DFT results

S2W (P63/mmc), +3% equibiaxial strain in (0001), other strain components zero by HSE06@PBE => calculated band gap 1.22 eV; vs experiment: unstrained S2W (2H, P63/mmc): band gap = 1.4 eV (bulk, indirect)
AlB3N4 (Pmm2) by GFN1-xTB (tight binding) (remark: doubtful: it relaxed to a cell whose proportions differ from the given one's by over 8%) => calculated band gap 0.64 eV
F2LuO2Y (R3m), same cell size and shape as SmYO2F2 by HSE06 hybrid DFT => calculated band gap 6.73 eV
AsEuISr (R3m) by HSEsol => calculated band gap 0.96 eV
GaIn3N5Y (R3m) by SCAN => calculated band gap 0.40 eV
perovskite O3SrV, +2.4% equibiaxial strain in (110), other strain components zero by DFT (PBEsol) => calculated band gap 0.00 eV
cubic Br3CsPb by GW (G0W0@PBEsol) => calculated band gap 2.76 eV
AlIn5N6 (P31m) by AM05 => calculated band gap 0.21 eV
AgIn3 (Immm) by DFT (PBEsol) => calculated band gap 0.00 eV
OTl2, isolated sheet by HSE06@PBE => calculated band gap 1.48 eV
K2Se3 (Cmc21) by HSE06@PBE => calculated band gap 1.29 eV
ordered Sn0.125Si0.875 (Pm) by B3PW91 => calculated band gap 0.99 eV